DFT results

compound; case; method; number of H-bonds accepted from outer-shell waters
aqueous [WO2(C2H2O3)(OH)(H2O)]⁻; "octahedral, singlet, ligand bound by 1 alcohol O and 1 carboxyl O; ligand, in any protonation state: glycolate"; B3LYP-D4/C-PCM with 12 explicit outer waters; 7